Within r2SCAN, MgPt$_{2}$In (space group P4/mmm, no. 123) (remark: metallic, and in good metals electrons carry most of the heat) is found to have a carrier thermal conductivity at 300 K according to the Wiedemann–Franz law of 190 W m⁻¹ K⁻¹, a bulk-to-shear modulus ratio of 2.34, a speed of sound (longitudinal) of 4.29 km/s, a v$_{t}$ of 2.24 km/s, a Debye-averaged speed of sound of 2.50 km/s, a characteristic Debye temperature Θ of 292 K and a minimum phonon thermal conductivity of 0.75 W m⁻¹ K⁻¹.
Within r2SCAN+rVV10, Na$_{2}$In$_{3}$GaBr$_{6}$ (space group C2/m, no. 12) is found to have a ΔH$_{f}$ of -1.00 eV per atom.
Within r2SCAN+rVV10, K$_{2}$Mg$_{2}$InCl$_{7}$ (space group I4/mmm, no. 139) is found to have an average Bader volume of K of 21.9 Å3, an average Bader volume of Mg of 5.3 Å3, an average Bader volume of In of 28.9 Å3 and an average Bader volume of Cl of 31.4 Å3.
Y$_{8}$Bi$_{3}$Te$_{4}$Se (space group R$\bar{3}$m, no. 166) was studied in r2SCAN+rVV10, where its resistivity × MFP, worst axis equals 28.9 ×10⁻¹⁶ Ω m².
Within r2SCAN, CaBiTiO$_{5}$ (space group P2$_{1}$/c, no. 14) is found to have a total magnetic moment per atom of 0.00 μB per atom.
Within r2SCAN, SrSc$_{4}$Pd$_{5}$ (space group P4/mmm, no. 123) is found to have a mean Bader charge on strontium atoms of 1.24 e, a mean Bader charge on scandium atoms of 1.60 e and a mean Bader charge on palladium atoms of -1.53 e.
LaNi$_{4}$Ge$_{2}$ (space group R$\bar{3}$m, no. 166) was studied in r2SCAN, where its Fermi-level density of states equals 0.79 per eV per atom.
Mn$_{4}$In$_{4}$Se$_{5}$S$_{5}$ (space group Cm, no. 8) was studied in r2SCAN+rVV10, where its 3d-projected electron count per Mn site in the occupied bands equals 5.3, its mean energy of the filled manganese 3d states measured from the valence band edge equals -3.00 eV, its 5s-projected electron count per In site in the occupied bands equals 1.0, its mean energy of the filled indium 5s states measured from the valence band edge equals -7.25 eV, its 5p-projected electron count per In site in the occupied bands equals 1.6 and its 4p-projected electron count per Se site in the occupied bands equals 4.6.